First-principles data

Within r2SCAN meta-GGA, monoclinic Mg1 Mn3 S1 Te3 (C2) is found to have a magnetic moment per atom of 0.00 μB/atom.

Hg2Mn2S3Te (Pm) (on the lattice of Pb2Mn2S3Te) was studied in HSEsol, where its magnetic moment per atom equals 0.00 μB/atom.

rhombohedral Co1 Cu1 Ni2 (R3̄m) was studied in HSE06 hybrid DFT, where its magnetic moment per atom equals 0.89 μB/atom.

Within HSE06 hybrid DFT, Mn2RuC6As6 (P-31m) is found to have a magnetic moment per atom of 0.67 μB/atom.

Within WC, FeGa (Cmcm) (remark: not the ground state) is found to have a magnetic moment per atom of 0.95 μB/atom.

spinel MgV₂O₄ ((001) biaxial strain, ε = +3%) was studied in r2SCAN meta-GGA (remark: not the ground state), where its magnetic moment per atom equals 0.57 μB/atom.

Within SCAN+rVV10, cubic In1 O6 Ru1 Sr2 (Fm3̄m) (same cell size and shape as Sr₂RuAlO₆) is found to have a magnetic moment per atom of 0.30 μB/atom.

Within WC, tetragonal Ag1 Co1 Ir1 (I4mm) is found to have a magnetic moment per atom of 0.64 μB/atom.

rhombohedral Ce1 Rb1 S2 (R3̄m) was studied in r2SCAN meta-GGA, where its magnetic moment per atom equals 0.25 μB/atom.

cubic Ag1 Cr4 Ni1 Te8 (F4̄3m) was studied in r2SCAN meta-GGA (remark: doubtful), where its magnetic moment per atom equals 0.74 μB/atom.

Within DFT (PBEsol), tetragonal Ir2 Mn1 Ta1 (I4̄m2) (remark: not the ground state) is found to have a magnetic moment per atom of 0.52 μB/atom.

Within DFT (PBEsol), orthorhombic Ag2 Fe1 S4 Sn1 (Fmm2) is found to have a magnetic moment per atom of 0.00 μB/atom.